Simulation summary

Crystal & Space group & Case & Functional & Result \\
\hline
Y$_{4}$Se$_{5}$S & P$\bar{1}$, no. 2 & - & r2SCAN & softest optical mode frequency at q = 0 (negative if unstable) 68.52 cm^-1; one-third of the trace of the high-frequency dielectric tensor 6.411; n$_{∞}$ (orientational average) 2.532 \\
magnesium sesquicarbide & C2/m, no. 12 & +3% biaxial (100) strain at constant perpendicular cell length & r2SCAN & softest optical mode frequency at q = 0 (negative if unstable) 207.6 cm^-1 \\
Li$_{2}$H$_{6}$PtO$_{6}$ & P$\bar{3}$, no. 147 & -2.25% biaxial (0001) strain at constant perpendicular cell length & r2SCAN+D3(BJ) & softest optical mode frequency at q = 0 (negative if unstable) 200.9 cm^-1 \\
lutetium chromium oxide (Lu$_{2}$CrO$_{6}$) & I$\bar{4}$2m, no. 121 & - & PBEsol & softest optical mode frequency at q = 0 (negative if unstable) 73.68 cm^-1; one-third of the trace of the high-frequency dielectric tensor 4.687; n$_{∞}$ (orientational average) 2.165; optical anisotropy Δn (n$_{e}$ − n$_{o}$) -0.028 \\